Computed values

Cs2RbGaSb2 (space group Ibam) / r2SCAN+rVV10 / electric field gradient V_zz at Sb: -26.5 ×10²¹ V/m² / electric field gradient asymmetry η at the antimony nucleus: 0.34 / abs(C_Q) for Sb: 348 MHz / maximum antimony nuclear quadrupole resonance (NQR) frequency: 102 MHz
Gd2Cl3 (space group C2/m) / r2SCAN+rVV10 / conduction-band effective mass: 4.30 mₑ
Ba3HfP3 (space group P21/c) / r2SCAN+rVV10 / density of electronic states at ε_F: 0.26 per eV per atom
Ti3In (space group P21/m) / r2SCAN / ΔH_f: -0.20 eV atom⁻¹
ordered NbW1.5Mo0.5 (space group Imma) / r2SCAN / mean Bader atomic volume of niobium: 14.0 Å^3 / mean Bader atomic volume of tungsten: 18.4 Å^3 / mean Bader atomic volume of molybdenum: 15.6 Å^3
LaTaN3 (space group P1) / r2SCAN / N–N nearest-neighbor distance: 1.43 Å / first-neighbor distance r(Ta–N): 1.92 Å / first-neighbor distance r(La–N): 2.53 Å
CsPaAs2 (space group R-3m) / r2SCAN+rVV10 / calculated electronic band gap: 1.29 eV
Mn2TiSe3 (space group Pm) / r2SCAN+rVV10 / elastic shear modulus: 21.6 GPa / Young's modulus E: 55.5 GPa / Poisson's ratio ν: 0.28 / density: 5.38 g cm⁻³ / hydrostatic bulk modulus: 41.2 GPa / universal anisotropy index (5G_V/G_R + K_V/K_R − 6): 1.2